Computed values

When monoclinic ordered Hf0.5Ti0.5O2 (#14) (+6.75% shear strain between [001] and [010]) is calculated with PBE, the hole effective mass mh* harmonically averaged over directions is 3.074 mₑ, the ΔE vs. the undeformed cell is 28.68 meV atom⁻¹ and the σ_shear is 11.55 GPa.
We ran PBEsol on tetragonal ordered Ba0.5Sr0.5TiO3 (#123) (+1% uniaxial strain along [001], other dimensions held) (remark: doubtful) and found that its hole effective mass mh* harmonically averaged over directions is 1.163 mₑ.
When orthorhombic calcium bromide (-0.5% uniaxial strain along [010]) is calculated with PBEsol (remark: doubtful), the hole effective mass mh* harmonically averaged over directions is 0.860 mₑ.
When AsBiO4 (Cmcm) is calculated with WC, the hole effective mass mh* harmonically averaged over directions is 0.595 mₑ.
We ran PBE on monoclinic Pb6SSe3Te2 (#6) (remark: doubtful) and found that its hole effective mass mh* harmonically averaged over directions is 0.102 mₑ.
When rhombohedral ordered In1.5Ga0.5O3 (#146) (+1.6% biaxial strain in the (10-10) plane, other dimensions held) is calculated with PBEsol (remark: doubtful), the hole effective mass mh* harmonically averaged over directions is 1.565 mₑ.
We ran PBEsol on CaZn2P2 (P-3m1) and found that its hole effective mass mh* harmonically averaged over directions is 0.217 mₑ.
We ran PBEsol on monoclinic Hf2TiGeO8 (#3) (+1.5% uniaxial strain along [001], other dimensions held) (remark: doubtful) and found that its hole effective mass mh* harmonically averaged over directions is 2.432 mₑ.
We ran LDA on monoclinic LuYSi2O7 (#15) and found that its hole effective mass mh* harmonically averaged over directions is 2.478 mₑ.
When LaLuAl2O6 (R32) is calculated with PBE, the hole effective mass mh* harmonically averaged over directions is 0.943 mₑ.
When tetragonal NaLaTi2O6 (sodium lanthanum titanate) (#123) is calculated with LDA (VWN) (remark: doubtful), the hole effective mass mh* harmonically averaged over directions is 1.236 mₑ.
We ran PBE on zinc-blende GaN (F-43m) and found that its hole effective mass mh* harmonically averaged over directions is 0.361 mₑ. In the lab, GaN (hexagonal, P63mc) shows a hole mass of 0.6 m_e (298 K).
When W3MoSe8 (P-6m2) (+3% uniaxial strain along [11-20]) is calculated with r²SCAN+rVV10, the hole effective mass mh* harmonically averaged over directions is 0.826 mₑ.
We ran LDA on a two-dimensional structure of AuCl (gold(I) chloride) and found that its hole effective mass mh* harmonically averaged over directions is 0.531 mₑ.
We ran optB88-vdW on orthorhombic InAl5P6 (#25) (on the lattice of InAl5As6) and found that its hole effective mass mh* harmonically averaged over directions is 0.482 mₑ.
We ran LAK on SiGeP2O (P21) (+1% biaxial strain in the (010) plane) and found that its hole effective mass mh* harmonically averaged over directions is 0.881 mₑ.
When cubic Sn2ZrPbO6 (#225) is calculated with PBEsol, the hole effective mass mh* harmonically averaged over directions is 0.454 mₑ.
We ran PBE on trigonal Mg2Zn4S5Se (#156) and found that its hole effective mass mh* harmonically averaged over directions is 0.649 mₑ.
We ran GFN1-xTB (tight binding) on Ti3GeO8 (Cmmm) and found that its hole effective mass mh* harmonically averaged over directions is 1.186 mₑ.
When rhombohedral ordered LiTa0.5Nb0.5O3 (#146) is calculated with LDA, the hole effective mass mh* harmonically averaged over directions is 2.115 mₑ.
When 39R-silicon carbide (+1.5% uniaxial strain along [0001]) is calculated with GFN1-xTB (tight binding), the hole effective mass mh* harmonically averaged over directions is 1.078 mₑ. When unstrained SiC (6H, P63mc) is measured, the hole mass is 1 m_e.
When tetragonal Hg2PbS2Se (#119) is calculated with PBE+D3(BJ), the hole effective mass mh* harmonically averaged over directions is 0.388 mₑ.
We ran LDA on 1T-tin diselenide (+1.8% shear strain between [1-100] and [0001]) (remark: doubtful) and found that its hole effective mass mh* harmonically averaged over directions is 0.958 mₑ.
When a sheet of Bi2Te2Se (+3% biaxial strain in its plane) is calculated with PBE, the hole effective mass mh* harmonically averaged over directions is 0.614 mₑ, the ΔE vs. the undeformed cell is 12.10 meV atom⁻¹ and the average in-plane stress (tensile positive) is 1.884 N/m.
We ran PBE+D3 on MgCl2 (P42/mnm) (+2% biaxial strain in the (001) plane) and found that its hole effective mass mh* harmonically averaged over directions is 1.586 mₑ, its ΔE vs. the undeformed cell is 3.448 meV atom⁻¹ and its average of the two in-plane principal stresses (tension taken as positive) is 1.181 GPa.
When trigonal ordered MoSe1.5Te0.5 (#156) (-0.5% uniaxial strain along [11-20]) is calculated with vdW-DF-C09, the hole effective mass mh* harmonically averaged over directions is 1.155 mₑ.
When orthorhombic Ga2B2N3As (#25) (at 4 GPa) is calculated with LDA, the hole effective mass mh* harmonically averaged over directions is 0.892 mₑ.
When rhombohedral ordered Sn0.2Si0.8C (#160) is calculated with PBE+D3(BJ), the hole effective mass mh* harmonically averaged over directions is 0.589 mₑ.
We ran GLLB-SC on tetragonal SnZrSe4 (#82) and found that its hole effective mass mh* harmonically averaged over directions is 0.931 mₑ.
We ran PBE on tetragonal Ba2Zr2N3F3 (#115) and found that its hole effective mass mh* harmonically averaged over directions is 1.115 mₑ.
When monoclinic rubidium tantalate (+3.6% uniaxial strain along [010], other dimensions held) is calculated with PBEsol (remark: doubtful), the hole effective mass mh* harmonically averaged over directions is 5.518 mₑ.
When hexagonal ScZn2Se3F (#187) is calculated with PBEsol, the hole effective mass mh* harmonically averaged over directions is 0.452 mₑ.